With HSE12s, we obtain for the (10-11) surface of Au4Zn in R-3m (10.0 Å film) (remark: doubtful: it includes the strain energy of another functional's geometry) a γ_surf of 0.91 J/m^2. With r2SCAN, we obtain for the (10-10) surface of CuMgSb in P6_3mc, No. 186 (15.0 Å thick layer) a γ_surf of 0.95 J/m^2. With r2SCAN+SOC, we obtain for the (10-10) surface of CaPt2 in P63/mmc (4.6 Å film) (remark: doubtful: it includes the strain energy of another functional's geometry) a γ_surf of 1.39 J/m^2. Calculations on the (001) surface of Au4Pd4Hf in I4/mmm, No. 139 (5.8 Å thick layer) with PET-OMat-S (machine-learned potential) yield a γ_surf of 1.44 J/m^2. Calculations on the (11-20) surface of In2PdIrMg4 in P-6m2, No. 187 (9.2 Å thick layer) with HSE06 (remark: doubtful: it includes the strain energy of another functional's geometry) yield a γ_surf of 0.99 J/m^2. Calculations on the (100) surface of SnFr2I4 in I4/mmm, No. 139 (12.3 Å thick layer) with HSE06 yield a γ_surf of 0.04 J/m^2. With PET-OMAD-S (machine-learned potential), we obtain for the (010) surface of Sc4BBrCl4 in C2/m, No. 12 (3.6 Å thick layer) a γ_surf of 0.82 J/m^2. With PET-OMAD-S (machine-learned potential), we obtain for the (11-20) surface of AlB2-type Ga2Ba in P6/mmm, No. 191 (8.7 Å thick layer) a γ_surf of 0.69 J/m^2. Calculations on the (110) surface of ordered HgSe0.5Te0.5 in Pmn2_1, No. 31 (4.0 Å thick layer) with mBEEF (remark: doubtful: it includes the strain energy of another functional's geometry) yield a γ_surf of 0.13 J/m^2. Calculations on the (100) surface of RuTiZr2N4 in P2_1/m, No. 11 (10.2 Å thick layer) with PET-OMAD-S (machine-learned potential) yield a γ_surf of 2.27 J/m^2. With OFR2, we obtain for the (100) surface of La2Cu2O5 in C2/m (6.1 Å film) (remark: doubtful: it includes the strain energy of another functional's geometry) a γ_surf of 0.64 J/m^2. Calculations on the (11-20) surface of NiCoRu2 in R-3m, No. 166 (6.5 Å thick layer) with MACE-MPA-0 (machine-learned potential) yield a γ_surf of 2.45 J/m^2. Calculations on the (110) surface of SnVO4 in I4_1md, No. 109 (13.9 Å thick layer) with r2SCAN yield a γ_surf of 1.05 J/m^2. With PBEsol, we obtain for the (001) surface of AgCr2S4 in C2/m, No. 12 (5.3 Å thick layer) a γ_surf of 0.73 J/m^2. With SOGGA, we obtain for the (110) surface of Co2NbScSb2 in Pmn2_1, No. 31 (11.3 Å thick layer) (remark: doubtful: it includes the strain energy of another functional's geometry) a γ_surf of 2.26 J/m^2. With r2SCAN, we obtain for the (010) surface of Pd2Y7Se2 in Imm2, No. 44 (22.7 Å thick layer) a γ_surf of 1.42 J/m^2. With PBEsol, we obtain for the (100) surface of SnGaAg2Ba in P4/nmm, No. 129 (11.8 Å thick layer) a γ_surf of 0.76 J/m^2. Calculations on the (10-11) surface of Ag7In6 in R-3m (14.4 Å film) with r2SCAN+D4 yield a γ_surf of 0.72 J/m^2. Calculations on the (11-20) surface of TaWCN in P-6m2 (4.4 Å film) with HSE06 (remark: doubtful: it includes the strain energy of another functional's geometry) yield a γ_surf of 3.63 J/m^2. Calculations on the (100) surface of Nb2ScSi2 in P4/mbm, No. 127 (10.3 Å thick layer) with r2SCAN yield a γ_surf of 2.67 J/m^2. Calculations on the (010) surface of GaAlB2P4 in Cm (8.7 Å film) with PET-OMat-S (machine-learned potential) yield a γ_surf of 0.84 J/m^2. Calculations on the (100) surface of ZrCoGe in P4/nmm (3.8 Å film) with MS0 (remark: doubtful: it includes the strain energy of another functional's geometry) yield a γ_surf of 2.24 J/m^2. Calculations on the (001) surface of Sr2Ag in C2/m (15.0 Å film) with PBEsol yield a γ_surf of 0.50 J/m^2. With HSE06, we obtain for the (11-20) surface of Fe2CoNi3 in P-3m1 (6.2 Å film) (remark: doubtful: it includes the strain energy of another functional's geometry) a γ_surf of 1.62 J/m^2.